Crystal, Space group, System, observed, Theory, Formation energy from the elements [eV/atom]
Ti6NiC4, Cmcm, -, -, r²SCAN, -0.8
majindeite (Mg2Mo3O8), -, -, -, HSE06, -2.3
triclinic NaTbP2S6, P-1, -, -, r²SCAN+rVV10, -1.1
triclinic FeSb3C8N8H20F24, P1, -, -, HSE06+D3, -1.2
hexagonal Hf3Se2, P6_3/mmc, -, -, r²SCAN, -1.1
triclinic FeB12S11O54, P1, -, -, r²SCAN+rVV10, -1.7
monoclinic SbS2, C2/m, -, -, optB86b-vdW, -0.3
La12Ni6Pb, Im-3, -, -, r²SCAN, -0.3
triclinic La8Si8CO28, P1, spin polarisation off, -, r²SCAN, -3.3
tetragonal Zr3Cd4, I4/mmm, -, -, r²SCAN, -0.1
orthorhombic Ti6NbRh5, Immm, -, -, r²SCAN, -0.7
Cd2Ge2SbP3, C2, -, -, r²SCAN+rVV10, -0.1
orthorhombic Ba2Lu2O5, Ima2, -, -, r²SCAN, -3.4
monoclinic Al2Te4O11, P2_1/c, -, -, r²SCANh, -1.7
orthorhombic LaTiN2, Pmmn, -, -, r²SCAN, -1.7
triclinic silver(II) trifluoromethanesulfonate, P-1, -, -, r²SCAN+rVV10, -1.4
PaCu2Ga2, P4/nmm, -, -, r²SCAN-L, -0.3
rhombohedral RbLi6TaO6, R-3m, -, -, r²SCAN, -2.4
orthorhombic Fe3Ni8, Cmmm, -, -, r²SCAN, -0.1
tetragonal NaAlTe2, I4/mcm, -, -, r²SCANh, -0.9
alpha-quartz GeO2, P3121, -, "formation enthalpy -551 kJ/mol (hexagonal, 298 K)", r²SCAN, -1.8
monoclinic Cd2Ge2As3N, C2, -, -, r²SCAN+rVV10, 0.0
TbMgCo4, F-43m, -, -, r²SCAN, -0.1
tetragonal BaNb7O9, P4/mmm, -, -, PBEsol, -2.4
Ni2Ga2Ge, P-3m1, -, -, r²SCAN, -0.3
monoclinic RbBiO2, C2/c, -, -, r²SCAN, -1.5
Mg2Al2S5, P-3m1, -, -, r²SCAN+rVV10, -1.5
tetragonal Hf2Bi, I4/mmm, -, -, r²SCAN+rVV10, -0.2
tetragonal MnFe2Co3, P4/mmm, -, -, OFR2, -0.1
tetragonal ThSbTe, P4/nmm, -, -, r²SCAN+rVV10, -1.2
Mn5Al, Cmmm, -, -, r²SCAN, -0.1
cubic Si28C3P, I-43m, -, -, B3LYP, 0.2